Computed values

Ni$_{3}$Si (space group #221), Os$_{i}$ migration; RPBE on r2SCAN geometries (remark: not checked against measurements; a lower path may be missing); E$_{m}$ in the (010) plane: 0.98 eV; migration barrier in all three dimensions: 1.27 eV; solution energy at the highest saddle point, relative to bulk Os: 5.25 eV
cubic Sc2O3 (space group Ia-3), Al migration by the interstitial mechanism, path: the lowest for long-range travel, charge +3; DFT-PBEsol (remark: not checked against measurements); migration energy: 1.56 eV
ZrSi$_{2}$ (space group #63), Na$_{i}$ migration, cell edges c, a, b in order of increasing length; optB86b-vdW on r2SCAN geometries (remark: not checked against measurements); migration energy along [001]: 0.99 eV; E$_{m}$ in the (010) plane: 1.18 eV; upper bound on the migration barrier for three-dimensional diffusion: 3.20 eV; solution energy at the highest saddle point, relative to bulk Na: 5.37 eV
Ti$_{2}$CN (space group #141), vacancy-assisted Mg migration, atomically ordered alloy, impurity substituting for titanium and paired with a vacant titanium site; PBEsol on r2SCAN geometries (remark: not checked against measurements; activation energies built on it missed their lab check); migration barrier in all three dimensions: 4.51 eV; highest saddle-point energy for solute jumps, relative to the most stable solute–vacancy pair: 3.45 eV